a beta-Ga₂O₃(100) slab [C2/m] (slab thickness = 17.9 Å) was studied in GGA-PBEsol, where its ionization potential equals 7.08 eV.

Within GGA-PBE, a GaAs(110) slab (slab thickness = 6.1 Å) is found to have a computed minimum vertical band gap of 0.971 eV. In the lab, bulk GaAs (F-43m) shows a band gap of 1.42 eV (300 K).

Within GGA-PBE, an Ag₂Se(100) slab [Cmcm] (slab thickness = 9.2 Å) is found to have an electron affinity (EA) of 4.09 eV.

Within DFT-LDA, an Au(111) slab (slab thickness = 9.3 Å) is found to have a DOS within ~0.2 eV of EF of 0.302 states/eV per atom.